Computed values

MACE-MPA-0+D3(BJ) (machine-learned potential) gives In4Sb3P [P-43m] a G_VRH of 17.40 GPa, an aggregate Young's modulus Y (VRH) of 46.59 GPa, a C11 of 61.04 GPa, a C12 of 41.89 GPa, a C44 of 25.93 GPa and a Poisson's ratio from the Hill-averaged bulk and shear moduli of 0.339.
DFT-PBE predicts that B4SbP3 [#215] (+2% biaxial strain in the (110) plane) has a cell volume per atom of 13.7 Å3/atom.
GFN1-xTB (tight binding) predicts that CoNiSi4 [#123] (at 1.5 GPa) has a frequency of the lowest Γ-point optical mode (negative values denote imaginary frequencies) of -31.34 1/cm.
DFT-PBE predicts that K6MgTe4 [P63mc] has a D_calc of 2.804 g/cm³, a mean nearest-neighbour (NN) spacing of 3.225 Å, a lattice parameter a of 11.10 Å, a c-axis lattice parameter of 8.532 Å and a mean bond length between the Mg site and its 4 nearest neighbours of 2.850 Å.
HSE06@PBE gives Ga5AlAs6 [#156] (+1.6% uniaxial strain along [1-100], other dimensions held) a calculated direct gap E_g,dir of 0.785 eV.
DFT-PBEsol gives PbH4 [#63] a formation energy per atom of 0.15 eV/atom.
DFT-PBE gives TiSiC2 [#156] (-2.4% biaxial strain in the (0001) plane) a calculated direct gap E_g,dir of 0.835 eV.
DFT-PBE gives a sheet of BiSb3Te6 a formation energy per atom of -0.15 eV/atom.
DFT (r2SCAN) predicts that In7AlN7As [#6] has a D_calc of 6.424 g/cm³, a mean nearest-neighbour (NN) spacing of 2.124 Å, a lattice parameter a of 6.236 Å, a cell parameter along the b axis of 3.522 Å, a c-axis lattice parameter of 11.98 Å and a lattice parameter β (conventional cell) of 99.61 °.
DFT-PBEsol gives Ag3Cu3Sn2 [#25] (+2% biaxial strain in the (001) plane) a cell volume per atom of 16.4 Å3/atom.
DFT-PBE gives wurtzite CdS [#186] (+2.25% shear strain between [11-20] and [0001]) an electron effective mass m* of 0.12 m_e. Measurements on unstrained CdS (P63mc) find an electron mass of 0.21 m_e (average weighted mass).
hybrid DFT (HSE06) predicts that a two-dimensional structure of HfZrSe4 (-1.5% uniaxial strain along a shortest lattice vector) has a calculated direct gap E_g,dir of 0.960 eV.